[r²SCAN] zincite (zinc oxide), Au on the Zn site (Au(Zn)), N↑ − N↓ equivalent to 1 μB at q = 0 and 0 μB at q = -1 (remark: such energies were too low in their lab check): E_abs for electron photoemission to the conduction band from q = -1 (vertical) = 1.04 eV, E_em^vert (h⁺ capture, initial q = -1) = 0.22 eV
[r²SCAN] β-gallium(III) oxide, N-vacancy pair (N(O)–v(Ga)), 4 O around the Ga site (mean 1.84 Å) and 3 Ga around the O site (mean 1.91 Å), M = 1 μ_B for charge +3, 0 μ_B for charge +2, charge +2 in its metastable form (remark: one charge is never the lowest (negative U); the same atoms are lower as another defect; it has rearranged away from the named sites; the host also self-traps holes; such energies were too low in their lab check): Franck-Condon photoionization energy for hole release from charge +3 = 2.63 eV
[r²SCAN] bixbyite indium(III) oxide, Ga-vacancy pair (Ga(In)–v(In)), first In site 6-coordinate by O, mean 2.19 Å, second In site 6-coordinate by O, mean 2.19 Å, spin-only moments 1 μB (charge 0) and 0 μB (charge -1) (remark: a lower electronic state was found; such energies were too low in their lab check): E_abs for electron photoemission to the conduction band from q = -1 (vertical) = 1.24 eV
[DD-r²SCAN] α-quartz silica [P3221], B at an interstitial site (B(i)), N↑ − N↓ equivalent to 0 μB at q = +3 and 1 μB at q = +2 (remark: one charge is never the lowest (negative U); an unsure charge correction; such values missed their lab check): E_abs for electron photoemission to the conduction band from q = +2 (vertical) = 9.32 eV, E_em^vert (h⁺ capture, initial q = +2) = 1.26 eV